Simulation summary

According to ωB97M-V/SMD//B3LYP-D4, the aqueous cleavage of the Si-N bond of SiF3-N(SiH3)2 (a cluster model of silicon nitride) by water (3 further explicit waters, in pure water, an alternative to the lowest path found, associative path) (remark: this method missed its lab check; ωB97M-V's Si-N barriers are far below those from measured etch rates) has a Gibbs energy barrier at 25 °C (largest rise from the reactants or any minimum reached first) of 31.1 kJ/mol.
According to PBE0-D3(BJ)/SMD//B3LYP-D4, the SiF3-OB(OH)2 + HF2⁻ reaction in water (Si–O cleavage, borosilicate glass cluster model) (3 further explicit waters, etchant at 1 mol/L, associative path) (remark: this method missed its lab check) has a Gibbs energy barrier at 25 °C (largest rise from the reactants or any minimum reached first) of 25.0 kJ/mol and a log10 of the Eyring rate per bond in s⁻¹ (25 °C, 1 mol/L of etchant) of 8.4.
According to PBE0-D3(BJ)/SMD//B3LYP-D4, the aqueous cleavage of the Si-O bond of Si(CH3)-O at a corner of the cage Si4O6, whose other corners bear H (a cluster model of a low-k organosilicate) by acid hydrolysis with H3O⁺ (3 further explicit waters, etchant at 1 mol/L, an alternative to the lowest path found, associative path) (remark: this method missed its lab check; probably too high, as the hydronium must stay beside the bond) has a Gibbs energy barrier at 25 °C (largest rise from the reactants or any minimum reached first) of 86.4 kJ/mol.
According to PBE0-D3(BJ)/SMD//B3LYP-D4, the aqueous cleavage of the Si-O bond of Si(CH3)2(OH)-OSiH3 (a cluster model of a low-k organosilicate) by OH⁻ (3 further explicit waters, etchant at 1 mol/L, associative path) (remark: this method missed its lab check) has a Gibbs energy barrier at 25 °C (largest rise from the reactants or any minimum reached first) of 69.5 kJ/mol and a log10 of the Eyring rate per bond in s⁻¹ (25 °C, 1 mol/L of etchant) of 0.6.
At the PBE0-D3(BJ)/SMD//B3LYP-D4 level, the reaction SiH2(OH)-SiH2OH + F⁻ (Si-Si cleavage, aqueous, Si cluster model) (3 further explicit waters, etchant at 1 mol/L, an alternative to the lowest path found, associative path) (remark: this method missed its lab check) shows a Gibbs energy barrier at 25 °C (largest rise from the reactants or any minimum reached first) of 74.4 kJ/mol.
According to r2SCAN-D4/SMD//B3LYP-D4, Si–Si bond cleavage by aqueous HF2⁻ at the (100)-like Si(OH)2-Si edge site of the H-terminated Si10 cage cluster (3 further explicit waters, etchant at 1 mol/L, associative path) (remark: this method missed its lab check) has a Gibbs energy barrier at 25 °C (largest rise from the reactants or any minimum reached first) of 40.8 kJ/mol and a log10 of the Eyring rate per bond in s⁻¹ (25 °C, 1 mol/L of etchant) of 5.6.
According to ωB97M-V/SMD//B3LYP-D4, the aqueous cleavage of the Si-N bond of SiCl(OH)2-NHSiH3 (a cluster model of nitride with leftover Cl) by F⁻ (3 further explicit waters, etchant at 1 mol/L, associative path) (remark: this method missed its lab check; a lower path may exist; ωB97M-V's Si-N barriers are far below those from measured etch rates) has a Gibbs energy barrier at 25 °C (largest rise from the reactants or any minimum reached first) of 88.1 kJ/mol, a log10 of the Eyring rate per bond in s⁻¹ (25 °C, 1 mol/L of etchant) of -2.6 and a log10 of the second-order Eyring rate constant per bond in L mol⁻¹ s⁻¹ (25 °C, dilute limit) of -0.1.
At the PBE0-D3(BJ)/SMD//B3LYP-D4 level, the oxidation of the Ge-H bond in the SiGe cluster model GeH(SiH3)F-H by aqueous peracetic acid (3 further explicit waters, etchant at 1 mol/L, an alternative to the lowest path found, one-step oxidation) (remark: this method missed its lab check; ωB97M-V's barriers for Ge and SiGe are far above those from measured etch rates) shows a Gibbs energy barrier at 25 °C (largest rise from the reactants or any minimum reached first) of 102.9 kJ/mol.
At the LC-ωPBE-D3(BJ)/SMD//B3LYP-D4 level, GaCl2(H2O)–SbH2 + H2O (aqueous Ga–Sb cleavage, GaSb cluster model) (3 further explicit waters, in pure water, hydrolysis) (remark: this method missed its lab check; the metal has fewer neighbors than in many solids, so may react far more easily than its film; the metal may hold too few waters; ωB97M-V's barriers on metals are below measured ones) shows a Gibbs energy barrier at 25 °C (largest rise from the reactants or any minimum reached first) of 78.0 kJ/mol and a log10 of the Eyring rate per bond in s⁻¹ (25 °C, in pure water) of -0.9.
According to ωB97M-V/SMD//B3LYP-D4, F⁻-induced Ge–H bond scission in the SiGe model cluster GeH(SiH3)2–H in water (3 further explicit waters, etchant at 1 mol/L, an alternative to the lowest path found, direct path with no adduct) (remark: this method missed its lab check; ωB97M-V's barriers for Ge and SiGe are far above those from measured etch rates) has a Gibbs energy barrier at 25 °C (largest rise from the reactants or any minimum reached first) of 184.0 kJ/mol.
At the LC-ωPBE-D3(BJ)/SMD//B3LYP-D4 level, the aqueous cleavage of the Si-Ge bond of Si(OSiH3)3-GeH3 (a cluster model of SiGe under its native oxide) by OH⁻ (3 further explicit waters, etchant at 1 mol/L, associative path) (remark: this method missed its lab check; ωB97M-V's barriers for Ge and SiGe are far above those from measured etch rates) shows a Gibbs energy barrier at 25 °C (largest rise from the reactants or any minimum reached first) of 52.0 kJ/mol and a log10 of the Eyring rate per bond in s⁻¹ (25 °C, 1 mol/L of etchant) of 3.7.
At the ωB97M-V/SMD//B3LYP-D4 level, Si-Si bond cleavage in Si(SiH3)F2-SiH3 (a cluster model of silicon) by OH⁻ in aqueous solution (3 further explicit waters, etchant at 1 mol/L, an alternative to the lowest path found, associative path) (remark: this method missed its lab check) shows a Gibbs energy barrier at 25 °C (largest rise from the reactants or any minimum reached first) of 43.7 kJ/mol.